Calculated properties

Crystal  Space group  Case  Functional  Remark  Result
MgO  Fm-3m  Mn on Mg's site, charge +2, 3 unpaired electrons, no free-carrier scattering, 1e20 defects/cm³  r2SCAN + T-matrix and Boltzmann transport  this method missed its lab check on dopants that give free carriers; the defect's scattering is probably a little low; leaves out scattering by the defect's spin or reorientation  average inverse phonon lifetime due to defects at 2 THz 0.21 ns⁻¹; average inverse phonon lifetime due to defects at 3 THz 1.1 ns⁻¹; average inverse phonon lifetime due to defects at 4 THz 4.9 ns⁻¹; average inverse phonon lifetime due to defects at 6 THz 76 ns⁻¹; average inverse phonon lifetime due to defects at 8 THz 98 ns⁻¹; average inverse phonon lifetime due to defects at 12 THz 140 ns⁻¹
[Cu(C4H2O4)(H2O)3] dissolved in water  -  square pyramidal, doublet, ligand bound by 2 carboxyl O; ligand, in any protonation state: maleate  B3LYP-D4/C-PCM with 12 explicit outer waters  -  mean Cu–O_carboxyl distance 1.957 angstrom; mean bond length ⟨Cu–O_w⟩ 2.094 angstrom; no. of H-bonds donated to outer H₂O 5; number of hydrogen bonds accepted from outer-sphere water molecules 6
a-InGaZnO (In:Ga:Zn = 2:1:1)  -  metal atom (of those within 4 Å) whose 1s level changes most at interstitial H (charge +1)  r²SCAN  such values missed their lab check, which had only other elements; a learned potential made the glass; some sites include a lasting rearrangement of the glass  mean absolute nuclear quadrupole coupling constant C_Q of indium-115 across 17 sites where that atom is indium 254 MHz; minimum magnitude of the ¹¹⁵In quadrupolar coupling constant C_Q over 17 In sites 118 MHz; maximum magnitude of the ¹¹⁵In quadrupolar coupling constant C_Q over 17 In sites 366 MHz; spread (1 s.d.) in the absolute value of the nuclear quadrupole coupling constant C_Q of ¹¹⁵In among 17 sites where the atom is indium 76 MHz; mean magnitude of the ¹¹⁵In quadrupolar coupling constant C_Q over the 9 sites coordinated by 5 O 266 MHz; mean magnitude of the ¹¹⁵In quadrupolar coupling constant C_Q over the 8 sites coordinated by 6 O 242 MHz
P42/nmc ZrO2 containing 6.25 cation% Y, 6.25 cation% Ga and compensating vacancies on 3.12% of O sites  -  cell and ions relaxed to zero stress, single Zr28Y2Ga2O62 SQS cell  r2SCAN+rVV10  this method missed its lab check  mean static relative permittivity at constant strain 30.6; lowest principal static dielectric constant at constant strain 27.3; intermediate principal static dielectric constant (strain-clamped) 29.1; maximum principal value of the clamped static dielectric tensor (constant strain) 35.5
a-InGaZnO4 (low density, 5.24 g/cc)  -  O atom (bonded to 1 In, 1 Ga and 2 Zn; 2.83 Å from the defect) at an O vacancy (charge +2; the missing O was bonded to 1 In, 2 Ga and 1 Zn; nearest metals Ga at 1.9 Å, Ga at 2.0 Å, Zn at 2.1 Å, In at 2.5 Å and Zn at 3.7 Å)  r²SCAN  not checked against measurements; a learned potential made the glass; includes a lasting rearrangement of the glass; without the cell's charged background, about 0.2 eV higher per unit of positive charge; with the core hole its sign may differ  initial-state oxygen 1s core-electron binding energy minus its mean value in the film without defects 0.33 eV; O 1s binding energy shift without final-state effects, relative to the same atom in the absence of the defect 0.02 eV
orthorhombic Cu2GeSe3  Imm2  r2SCAN structure, axes a < c < b  LAK  its Fermi surface is small, so slight doping could change this greatly; it has a gap, or nearly one, in some functional, so may be no metal  ρλ along the a axis at constant λ 92.1 ×10⁻¹⁶ Ω m²; resistivity–mean free path product for transport along b, constant-λ approximation 400 ×10⁻¹⁶ Ω m²; ρλ along the c axis at constant λ 234 ×10⁻¹⁶ Ω m²; product of bulk resistivity and electron mean free path ρ_0λ (constant λ, conductivity averaged over directions) 170 ×10⁻¹⁶ Ω m²
hydroxylated monoclinic ZrO2(-111), with 4.5 bridging OH per nm²  -  surface Zr atom (bonded to 6 O, and to S of the adsorbate; 1.8 Å below the adsorbate-free surface's top heavy atom; one of 2 alike) beside reacted H2S (split into SH (on Zr) and H (on O)), coverage 0.75 per nm²  r2SCAN ΔSCF on r2SCAN+rVV10 geometries  its lab check passed, but had no case like this; its calibration, in a metal, may not carry over; other products may be lower; less sure for a transition metal in a compound  binding energy E_b of the zirconium 3d5/2 level with respect to the vacuum level of the surface without adsorbates (calibrated to one measured line) 186.09 eV
O-covered diamond(100) at 4.0 O atoms/nm², starting from the clean (2×1) symmetric-dimer surface  -  1.01 nm² slab cell  rev-vdW-DF2//r2SCAN+rVV10  a rebuilt layer, which a real surface needn't reach; its electronic state is in doubt; r2SCAN+rVV10 missed its lab check on level shifts; r2SCAN+rVV10's magnetism here may be an artefact  vacuum-level shift ΔE_vac from the unmodified surface, with the slab-interior potential as reference 0.94 eV
amorphous SiO2 with 4.1 OH/nm²  -  reaction [C2H3O2]* + Mo(PhEt)2 → [C2H3O2]Mo(PhEt)* + PhEt (Mo(PhEt)2 = bis(ethylbenzene)molybdenum) at a full inhibitor layer of acetic acid (bound by AcOH + OH* → C2H3O2* + H2O; 3.4 per nm²), less one molecule per cell,, in-plane cell area 1.45 nm²  rev-vdW-DF2//r2SCAN+rVV10  not checked against measurements; one patch of a glass that a learned potential made; the separated products may be too high; the slab has a lower form  net reaction energy with reactants and products at infinite separation 1.56 eV
germanium monotelluride (GeTe)  R3m, rhombohedral  polar rhombohedral structure, in tension along [0001], other stresses relaxed  r²SCAN  -  ΔV/V_0 at 1% tensile strain 0.7 %; ΔV/V_0 at 2.5% tensile strain 1.7 %; ΔV/V_0 at 5% tensile strain 3.5 %; ΔV/V_0 at 6.2% tensile strain 4.3 %; ΔV/V_0 at 6.9% tensile strain 4.8 %; ΔV/V_0 at 7.5% tensile strain 5.2 %
SiH4(ads) on Cl-precovered Mo(110) with an Cl areal density of 5.3 × 10^14 cm⁻²  -  slab cell with a surface area of 1.12 nm²  rev-vdW-DF2  the layer rearranges into a higher form than its reference, and a lower one may exist; it may split as it lands  closest Si(ads)–Mo(surf) contact 2.50 angstrom; closest H(ads)–Mo(surf) contact 1.82 angstrom; r_max(Si–H), adsorbate-internal bonds 1.74 angstrom
Cu(cyclo[CCHCHCHCH])(P(CH3)3) adsorbed on Al-terminated θ-CuAl2(001)  -  -  rev-vdW-DF2  this method missed its lab check; some starts fell apart, so it may be short-lived  ΔE_form (ref. Cu(s), CH4(g), PH3(g), H2(g)) 5.86 eV